Computed values

Task: estimate the HSE06 result for AlB2GaO7Sr (R3, #146) (+3% equibiaxial strain in (0001), other strain components zero) (remark: without LO-TO splitting).
Answer: highest-frequency Γ mode without LO–TO splitting 1245 cm-1

Q: What does PBEsol give for the thallium scandium fluoride TlScF6 (R-3, #148) (under uniaxial strain of +2.4% in the [0001] direction) (remark: without LO-TO splitting)?
A: The highest-frequency Γ mode without LO–TO splitting is 577 cm-1.

Q: What does r²SCAN give for BiCdLi2MgSb (Pmm2, #25) (+3.6% shear, axes [001] and [100]) (remark: without LO-TO splitting)?
A: The highest-frequency Γ mode without LO–TO splitting is 313 cm-1.

Q: What does vdW-DF give for the lanthanum silver oxide LaAgO (P4/nmm, #129) (remark: without LO-TO splitting)?
A: The highest-frequency Γ mode without LO–TO splitting is 417 cm-1.

Q: What does PBEsol give for W3Zn2CdGa6 (Fmmm) (remark: without LO-TO splitting)?
A: The highest-frequency Γ mode without LO–TO splitting is 246 cm-1.

Task: estimate the MACE-MPA-0 (machine-learned potential) result for W2Ni (I4/mcm) (remark: without LO-TO splitting).
Answer: highest-frequency Γ mode without LO–TO splitting 255 cm-1

Task: estimate the PBEsol result for BaHfBi2 (R-3m) (remark: without LO-TO splitting).
Answer: highest-frequency Γ mode without LO–TO splitting 124 cm-1

Task: estimate the LDA result for the lead mercury selenide PbHgSe2 (R3m, #160) (remark: without LO-TO splitting).
Answer: highest-frequency Γ mode without LO–TO splitting 180 cm-1

Task: estimate the PBEsol result for K2GaF5 (P4/mmm) (remark: without LO-TO splitting).
Answer: highest-frequency Γ mode without LO–TO splitting 520 cm-1

Q: What does vdW-DF2 give for Cl4K2Se (I4/mmm, #139) (cell parameters taken from K2TeCl4) (remark: without LO-TO splitting)?
A: The highest-frequency Γ mode without LO–TO splitting is 226 cm-1.

Task: estimate the r²SCAN result for the Nb-Sc-Zn compound Nb3Sc2Zn (P4/mmm, #123) (cell parameters taken from Zr3Sc2Zn) (remark: without LO-TO splitting).
Answer: highest-frequency Γ mode without LO–TO splitting 171 cm-1

Task: estimate the r²SCAN result for CrLi8 (I4/mmm) (remark: without LO-TO splitting).
Answer: highest-frequency Γ mode without LO–TO splitting 329 cm-1

Q: What does PET-OMAD-S (machine-learned potential) give for the potassium magnesium rhodium chloride KMgRhCl6 (P312, #149) (remark: without LO-TO splitting)?
A: The highest-frequency Γ mode without LO–TO splitting is 331 cm-1.

Q: What does MACE-MPA-0 (machine-learned potential) give for the Fe-Co-Ni compound FeCoNi2 (P4/mmm, #123) (biaxially strained by +1% in the (001) plane) (remark: without LO-TO splitting)?
A: The highest-frequency Γ mode without LO–TO splitting is 249 cm-1.

Task: estimate the r²SCAN result for KNa2P (Pmmn) (+1.5% biaxial strain in the (001) plane) (remark: without LO-TO splitting).
Answer: highest-frequency Γ mode without LO–TO splitting 232 cm-1

Q: What does MACE-MPA-0 (machine-learned potential) give for the Au-In compound Au3In (I4/mmm, #139) (remark: without LO-TO splitting)?
A: The highest-frequency Γ mode without LO–TO splitting is 121 cm-1.

Q: What does PBEsol give for the cadmium zinc selenide Cd3ZnSe4 (R3m, #160) (pressurized to 4 GPa) (remark: without LO-TO splitting)?
A: The highest-frequency Γ mode without LO–TO splitting is 240 cm-1.

Q: What does PET-OMAD-S (machine-learned potential) give for CdAl4P4Se (R3m) (remark: without LO-TO splitting)?
A: The highest-frequency Γ mode without LO–TO splitting is 446 cm-1.

Q: What does PBEsol give for AsFrNa2O4 (I-42m, #121) (remark: without LO-TO splitting)?
A: The highest-frequency Γ mode without LO–TO splitting is 762 cm-1.

Q: What does PET-OMAD-S (machine-learned potential) give for WGe2 (tungsten digermanide) (I4/mmm, #139) (under uniaxial strain of +1.5% in the [100] direction) (remark: without LO-TO splitting)?
A: The highest-frequency Γ mode without LO–TO splitting is 259 cm-1.

Q: What does HSE06 give for Ag2AuO4TiTl (P-42m, #111) (remark: without LO-TO splitting)?
A: The highest-frequency Γ mode without LO–TO splitting is 656 cm-1.

Task: estimate the PBEsol result for CsH6InLiRb (P3m1, #156) (biaxially strained by +1.6% in the (0001) plane) (remark: without LO-TO splitting).
Answer: highest-frequency Γ mode without LO–TO splitting 1319 cm-1

Task: estimate the HSE06 result for the Ba-Lu-Ag compound BaLu2Ag3 (P4/mmm, #123) (remark: without LO-TO splitting).
Answer: highest-frequency Γ mode without LO–TO splitting 110 cm-1

Q: What does SevenNet-l3i5 (machine-learned potential) give for Heusler HfPd2Sn (Fm-3m) (-1.6% biaxial strain in the (001) plane) (remark: without LO-TO splitting)?
A: The highest-frequency Γ mode without LO–TO splitting is 148 cm-1.

Task: estimate the PET-OMAD-S (machine-learned potential) result for the indium aluminum phosphide In5AlP6 (P3m1, #156) (remark: without LO-TO splitting).
Answer: highest-frequency Γ mode without LO–TO splitting 419 cm-1

Task: estimate the LDA result for Cd2PPbSb3Sn (P1, #1) (remark: without LO-TO splitting).
Answer: highest-frequency Γ mode without LO–TO splitting 302 cm-1

Q: What does PBEsol give for the Ti-Nb-Mo compound TiNbMo2 (Pm, #6) (remark: without LO-TO splitting)?
A: The highest-frequency Γ mode without LO–TO splitting is 254 cm-1.

Q: What does vdW-DF-cx give for the Sc-Cd compound Sc2Cd (P63/mmc, #194) (remark: without LO-TO splitting)?
A: The highest-frequency Γ mode without LO–TO splitting is 258 cm-1.

Task: estimate the HSE06 result for FePd2Cu (P4/mmm) (+1.5% uniaxial strain along [001], other dimensions held) (remark: doubtful: the cells may be in different spin or electronic states, so their differences needn't come from the stated change; without LO-TO splitting).
Answer: highest-frequency Γ mode without LO–TO splitting 224 cm-1

Task: estimate the HSE06 result for the Co-Au-Cu-Sn compound CoAu2CuSn2 (Immm, #71) (remark: not the ground state; doubtful; without LO-TO splitting).
Answer: highest-frequency Γ mode without LO–TO splitting 180 cm-1

Q: What does PET-MAD-S 1.6 (machine-learned potential) give for the Nb-Ga compound NbGa (Cmmm, #65) (remark: doubtful: it relaxed to a cell whose proportions differ from the given one's by over 8%; without LO-TO splitting)?
A: The highest-frequency Γ mode without LO–TO splitting is 249 cm-1.

Task: estimate the r2SCAN+D3(BJ) result for H2IRb (Pmmn, #59) (cell parameters taken from CsH2I) (remark: without LO-TO splitting).
Answer: highest-frequency Γ mode without LO–TO splitting 4339 cm-1